DFT results

Formula, System, Theory, Remark, Dissociation energy D_0 [eV]
the gas-phase dissociation SnCl(NMe2)2⁻ → SnCl(NMe2)⁻ + NMe2, -, ωB97M-V//ωB97X-D3(BJ), not checked against measurements, 2.55
gas-phase dissociation Sn(OH)(dmap)⁺ → Sn(OH)⁺ + dmap, dmap: 1-dimethylamino-2-propoxo, ωB97M-V//ωB97X-D3(BJ), not checked against measurements, 3.02
formation of the WOF₄⁻ product ion from gas-phase WOF₄(AsH₃)⁻ by AsH₃ loss, -, ωB97M-V//ωB97X-D3(BJ), not checked against measurements, 0.11
gas-phase dissociation W(tBu)F5⁻ → WF5⁻ + tBu, -, ωB97M-V//ωB97X-D3(BJ), not checked against measurements, 2.22
the gas-phase dissociation WCl5⁺ → WCl4⁺ + Cl, -, ωB97M-V//ωB97X-D3(BJ), not checked against measurements, 2.08
dissociation of BeCl⁻ into Be and Cl⁻ in the gas phase, -, ωB97M-V//ωB97X-D3(BJ), not checked against measurements, 1.50
gas-phase dissociation AlMe(iPr)⁻ → AlMe + iPr⁻, -, ωB97M-V//ωB97X-D3(BJ), not checked against measurements, 2.60
formation of the AlBr₃⁻ product ion from gas-phase AlBr₃(C₂H₄)⁻ by C₂H₄ loss, -, ωB97M-V//ωB97X-D3(BJ), not checked against measurements, 1.04
gas-phase fragmentation of the rearranged WOCl₄(C₂H₄)⁺ cation to Cl⁺ and neutral WOCl₃(C₂H₄), -, ωB97M-V//ωB97X-D3(BJ), not checked against measurements, 6.08
gas-phase dissociation ZnMe(OH)⁺ → ZnMe + OH⁺, -, ωB97M-V//ωB97X-D3(BJ), not checked against measurements, 7.20
gas-phase fragmentation of the rearranged GeBrI₃⁺ cation to GeBrI₂⁺ and atomic iodine, -, ωB97M-V//ωB97X-D3(BJ), not checked against measurements, 0.75
the gas-phase dissociation SeEtF⁺ → SeEt + F⁺, -, ωB97M-V//ωB97X-D3(BJ), not checked against measurements, 12.10
gas-phase dissociation GaCl2(NHtBu)⁻ → GaCl2 + NHtBu⁻, -, ωB97M-V//ωB97X-D3(BJ), not checked against measurements, 3.89
formation of the LaCl₃⁻ product ion from gas-phase LaCl₃(PH₃)⁻ by PH₃ loss, -, ωB97M-V//ωB97X-D3(BJ), not checked against measurements, 0.24
gas-phase dissociation TiCpCl3⁺ → TiCl3 + Cp⁺, -, ωB97M-V//ωB97X-D3(BJ), not checked against measurements, 1.94
the gas-phase dissociation RuH(PF3)3⁻ → RuH(PF3)2 + PF3⁻, -, ωB97M-V//ωB97X-D3(BJ), not checked against measurements, 4.84
the gas-phase dissociation PHBr2⁻ → PBr2 + H⁻, -, ωB97M-V//ωB97X-D3(BJ), not checked against measurements, 3.86
gas-phase fragmentation of FeCl(CO)₃⁺ to Cl⁺ and neutral Fe(CO)₃, -, ωB97M-V//ωB97X-D3(BJ), not checked against measurements; far from the other functionals, 9.24
I⁻ + SiO dissociation channel of isolated SiOI⁻, -, ωB97M-V//ωB97X-D3(BJ), not checked against measurements, 0.85
removal of one neutral hydrogen atom from CH₂FCHF₂⁺ in vacuum to leave CH₂FCF₂⁺, "parent molecule: 1,1,2-trifluoroethane", ωB97M-V//ωB97X-D3(BJ), not checked against measurements, 1.12
gas-phase dissociation SiMe(NCO)⁺ → SiMe + NCO⁺, -, ωB97M-V//ωB97X-D3(BJ), not checked against measurements, 8.24
gas-phase dissociation TiCp(NH2)2⁺ → Ti(NH2)2⁺ + Cp, -, ωB97M-V//ωB97X-D3(BJ), not checked against measurements, 4.17
gas-phase dissociation Mn(MeCp)(CO)2⁺ → Mn(CO)2⁺ + MeCp, -, ωB97M-V//ωB97X-D3(BJ), not checked against measurements, 3.41
the gas-phase dissociation SbH2(OMe)⁺ → SbH2 + OCH3⁺ (rearranged), -, ωB97M-V//ωB97X-D3(BJ), not checked against measurements, 0.81